Li2GeSSe2 [No. 36]
functional: PET-OMAD-S (machine-learned potential)
remark: without LO-TO splitting
highest Γ-point phonon frequency: 351 cm⁻¹

Al2Ga2SbAs3 [No. 25]
functional: PBEsol
heat of formation: -0.29 eV atom⁻¹